First-principles data

With r2SCAN meta-GGA, we obtain for Cu2Ga3Hf in Cmmm, No. 65 an average interband ε₂ between 800 and 2500 nm of 25.
With r2SCAN+U, we obtain for Ag2F6Pu in Immm, No. 71 an Ag 4d electron count per atom (filled states) of 10, a DOS-weighted average of E − E_VBM over occupied Ag 4d states of -0.65 eV, a Pu 6d electron count per atom (filled states) of 1.1, a DOS-weighted average of E − E_VBM over occupied Pu 6d states of -5.21 eV, a Pu 5f electron count per atom (filled states) of 4.6 and a DOS-weighted average of E − E_VBM over occupied Pu 5f states of -2.33 eV.